{"compound": "Ca-Ag-Au-Al compound CaAgAu2Al2", "space_group": "P-3m1", "method": "DFT-r2SCAN", "states at the Fermi level per eV per atom of its element (Ca 3d)": 0.37, "states at the Fermi level per eV per atom of its element (Ag 4d)": 0.059, "states at the Fermi level per eV per atom of its element (Au 5d)": 0.080, "states at the Fermi level per eV per atom of its element (Al 3p)": 0.49}
{"compound": "strontium platinum silicide Sr2Pt5Si4", "space_group": "Fmmm", "method": "DFT-r2SCAN", "states at the Fermi level per eV per atom of its element (Sr 4d)": 0.40, "states at the Fermi level per eV per atom of its element (Pt 5d)": 0.32, "states at the Fermi level per eV per atom of its element (Si 3p)": 0.44}
{"compound": "Tm-Mn-Al compound TmMn4Al8", "space_group": "I4/mmm", "method": "DFT-r2SCAN", "states at the Fermi level per eV per atom of its element (Tm 5d)": 0.27, "states at the Fermi level per eV per atom of its element (Mn 3d)": 0.49, "states at the Fermi level per eV per atom of its element (Al 3p)": 0.11}
{"compound": "calcium copper gold nitride Ca4CuAuN2", "space_group": "Amm2", "method": "DFT-r2SCAN", "states at the Fermi level per eV per atom of its element (Ca 3d)": 0.049, "states at the Fermi level per eV per atom of its element (Cu 3d)": 0.021, "states at the Fermi level per eV per atom of its element (Au 5d)": 0.011, "states at the Fermi level per eV per atom of its element (N 2p)": 0.065}